First-principles data

Calculations on manganese dioxide (space group P2_1/c) with DFT-r2SCAN yield a net spin moment of 0.00 μ_B/atom. With DFT-HSE06, we obtain for HgCs2F4 (space group I4/mmm) a calculated energy band gap of 3.72 eV.